Calculated properties

r²SCAN gives Pr3NbO4Cl6 (space group P6_3/m) an average electron effective mass of 1.60 m_0.
r²SCAN predicts that FeRh3Ga2 (space group P-3m1) has a Ga 4p orbital occupancy per atom of 2.2 and an occupied Ga 4p band center relative to the Fermi level of -4.60 eV.
r²SCAN+SOC gives NaMnCl3 (space group R-3) a MAE density of -0.15 MJ/m³ and a magnetocrystalline anisotropy (MCA) of -0.11 meV per magnetic atom.
r²SCAN+rVV10 shifted to the HSE06 gap predicts that C16H20O2P2 (space group P2_1/c) has a direct absorption onset at α = 1 μm⁻¹ of 3.49 eV, a calculated onset energy in excess of the band gap Eg of 0.08 eV, a direct absorption onset at α = 10 μm⁻¹ of 3.49 eV, an optical absorption coefficient for vertical transitions at a wavelength of 589 nm of 0.00 per μm and an ideal PCE at 0.5 μm absorber thickness (direct transitions only) of 1.2 %.
r²SCAN+rVV10 predicts that C14H18Ag2Br4N2 (space group P21/c) has an energy separation between the two highest valence bands of 0.00 eV.
r²SCAN predicts that La2Rh4InGa3 (space group P-4m2) has a spectral width of the hyperbolic regime of 0.00 eV and an interband ε2 averaged over 800–2500 nm of 42.
r²SCAN gives Y3IrGa5 (space group P-62m) an average Y Bader charge of 1.62 e, an average Ir Bader charge of -1.74 e and an average Ga Bader charge of -0.62 e.
r²SCAN shifted to the HSE06 gap gives Rb2GdTmO4 (space group P-3m1) a refractive index at 589 nm (E ⊥ c) of 1.89 and a RI at 589 nm (along c) of 1.83.
r²SCAN gives MoCrGaC (space group P6_3mc) an imaginary dielectric function ε2 (interband only) at 0.5 eV of 22, an imaginary dielectric function ε2 (interband only) at 0.75 eV of 32, an imaginary dielectric function ε2 (interband only) at 1 eV of 48, an imaginary dielectric function ε2 (interband only) at 1.25 eV of 40, an imaginary dielectric function ε2 (interband only) at 1.5 eV of 28 and an imaginary dielectric function ε2 (interband only) at 2 eV of 20.
r²SCAN predicts that Sc5Ga2Te2 (space group Cmce) has a magnetic moment of 0.33 Bohr magnetons per atom.
r²SCAN gives CaLaAgAl (space group F-43m) a mean atomic volume of 26.9 Å^3/atom.
r²SCAN+rVV10 predicts that Sr3RhSb2 (space group Pnma) has an ωp of 1.65 eV, a square root of the mean-square Fermi velocity of 2.78 ×10⁵ m/s, a ρλ of 54.6 ×10⁻¹⁶ Ω m², a minimum plasma frequency of 0.40 eV, a largest intraband plasma frequency of 2.74 eV and a ρλ along the most favorable axis of 20.7 ×10⁻¹⁶ Ω m².
r²SCAN gives NaFeIO6 (space group P312) an unsigned quadrupole coupling constant (QCC) of O of 7.94 MHz and a max. NQR freq. (O) of 2.30 MHz.
HSE predicts that Cs5AuBr4 (space group I4/mmm) has a calculated band-gap energy of 3.23 eV.
r²SCAN+rVV10 gives NiAlTe (space group R3m) a real part of the dielectric function at 633 nm of 6.8 and an imaginary part of the dielectric constant at a wavelength of 633 nm of 16.
r²SCAN predicts that Ba2ZnGe2 (space group C2/m) has an unscreened plasma energy of the conduction electrons of 1.56 eV, a minimum principal-axis bare plasma energy ħω_p,min of 1.02 eV, a lowest plasmon energy ħω_pl of 10.36 eV, a solar absorptivity of the opaque material of 57 %, a luminous transmittance of a 10 nm thick film of 31 % and a spectral width of the hyperbolic regime of 0.00 eV.